Simulation summary

(101)-oriented tetragonal SrNi₂Ge₂ surface (I4/mmm, #139), 11.5 Å thick film
functional: vdW-DF2
remark: doubtful: it includes the strain energy of another functional's geometry
surface energy σ: 0.74 J/m2

InAlTe3 (Cc), (010) surface, 12.9 Å film
functional: N12-SX
remark: doubtful: it includes the strain energy of another functional's geometry
surface energy σ: 0.30 J/m2

(11-20)-oriented rhombohedral CoRhF₆ surface (R-3, #148), 9.9 Å thick film
functional: r2SCAN+rVV10
remark: doubtful: the reference from which the result counts may be unsound
surface energy σ: 0.98 J/m2

(10-10)-oriented rhombohedral V₆Au surface (R-3, #148), 16.1 Å thick film
functional: AM05
remark: doubtful: it includes the strain energy of another functional's geometry
surface energy σ: 2.71 J/m2

(100)-oriented orthorhombic Sc₃FeC₄ surface (Immm, #71), 5.0 Å thick film
functional: r2SCAN+rVV10
remark: doubtful: it includes the strain energy of another functional's geometry
surface energy σ: 2.48 J/m2

(11-20)-oriented hexagonal W₂MoCrN₄ surface (P-6m2, #187), 7.0 Å thick film
functional: WC
remark: doubtful: it includes the strain energy of another functional's geometry
surface energy σ: 2.73 J/m2

Co3Zn2Ge2 (R-3m), (0001) surface, 19.3 Å film
functional: PBEsol
surface energy σ: 1.53 J/m2

ZrTiMn4 (P-3m1), (10-10) surface, 8.3 Å film
functional: CHGNet 0.3.0 (machine-learned potential)
surface energy σ: 1.81 J/m2